We ran HSE06 on r2SCAN geometries on an O atom (neighbours Ga at 1.80 Å (which has 4 O), In at 2.16 Å (5 O), In at 2.25 Å (4 O); 3.26 Å from the defect) at an O vacancy (charge +1; the missing O was bonded to 1 In and 2 Zn; nearest metals In at 1.9 Å, Zn at 2.4 Å, Zn at 2.7 Å, Ga at 3.2 Å and Ga at 3.4 Å) in low-density a-InGaZnO<sub>4</sub> (ρ = 4.75 g/cm³) (remark: not checked against measurements; a learned potential made the glass; this form is never the stable one in HSE06) and found that its A<sub>iso</sub>(¹⁷O) is -65.6 MHz, its ¹⁷O HFC tensor principal value of least magnitude is -53.8 MHz, its intermediate-magnitude principal value of the ¹⁷O hyperfine tensor is -54.2 MHz and its principal value of A(¹⁷O) with the largest magnitude is -88.9 MHz.

We ran LAK on r2SCAN geometries on an O atom (neighbours Zn at 1.91 Å (which has 2 O), Zn at 2.00 Å (4 O), Zn at 2.03 Å (5 O), Zn at 2.05 Å (4 O); 3.24 Å from the defect) at an O vacancy holding one H (charge 0; as H on metal; the missing O was bonded to 2 Ga and 2 Zn; nearest metals Zn at 1.9 Å, Ga at 2.1 Å, Ga at 2.1 Å, Zn at 2.3 Å and Zn at 3.2 Å) in amorphous Ga-Zn mixed oxide with a molar Ga-to-Zn ratio of 1:1 (remark: not checked against measurements; a learned potential made the glass; this form is never the stable one in HSE06) and found that its A<sub>iso</sub>(¹⁷O) is -39.6 MHz, its ¹⁷O HFC tensor principal value of least magnitude is -27.7 MHz, its intermediate-magnitude principal value of the ¹⁷O hyperfine tensor is -28.0 MHz and its principal value of A(¹⁷O) with the largest magnitude is -63.0 MHz.